| formula | space group | case | theory | remark | result |
|---|---|---|---|---|---|
| orthorhombic Ti$_4$Ru$_3$Cu | Pmmm | - | DFT-HSE06 | - | DOS within ~0.4 eV of E$_F$ 0.432 states/eV per atom |
| tetragonal SrPd$_2$P$_4$ | I4/mmm | - | MACE-MPA-0 (machine-learned potential) | - | bulk elastic modulus 78 GPa |
| tetragonal TaW$_3$ | P4/mmm | Sc$_{Ta}$, 1 of 8 replaced | DFT-r2SCAN | - | DOS within ~0.4 eV of E$_F$ 0.464 states/eV per atom |
| tetragonal Sr$_2$Pd$_2$Ag (100) | P4/mbm | t$_{film}$ = 7.4 Å | TM | - | calculated E$_g$ 0.00 eV |
| Fe5Si3 | P63/mcm | Pd substituting for Fe (15-fold site), 1 in 20 | r2SCAN+rVV10 | - | DOS within ~0.4 eV of E$_F$ 0.614 states/eV per atom; spin polarisation of the electronic states near the Fermi level -55.83 %; total spin moment per cell 35.15 Bohr magnetons; max. atomic spin moment m$_s$ 2.343 Bohr magnetons |
| tetragonal Hf$_2$Ti$_7$MnNb$_2$N$_{12}$ | I4mm | intermediate defect pair | DFT-HSE06 | - | total spin moment per cell 7.035 Bohr magnetons; max. atomic spin moment m$_s$ 4.075 Bohr magnetons |
| Nb3Ir | Pm-3n | - | r2SCAN+SOC | doubtful: the average over energy may be far from the value at the Fermi level itself, and can even change the other way | DOS within ~0.4 eV of E$_F$ 0.670 states/eV per atom |
| trigonal TaWSe$_2$Te$_2$ | P3m1 | Cl$_{Se}$ (site 2 of 4), 1 of 12 replaced | MACE-MPA-0 (machine-learned potential) | doubtful: it includes the strain energy of another functional's geometry | ΔE$_{sub}$ -0.54 eV |
| fcc iron | - | Al$_{Fe}$, 1 of 27 replaced | PET-OMat-S (machine-learned potential) | - | ΔE$_{sub}$ -0.66 eV |
| orthorhombic SrO$_3$ (100) | Aea2 | t$_{film}$ = 11.7 Å | EV93 | - | calculated E$_g$ (direct) 2.628 eV |
| monoclinic NbPtS$_2$Se$_2$ | Pm | sheet, number of layers: 3 | TASK | doubtful | work function Φ 5.02 eV |
| orthorhombic Mg$_3$ZrAu$_2$ (110) | Pmc2$_1$ | t$_{film}$ = 8.1 Å | PET-OMAD-S (machine-learned potential) | - | γ$_{surf}$ 1.27 J/m2 |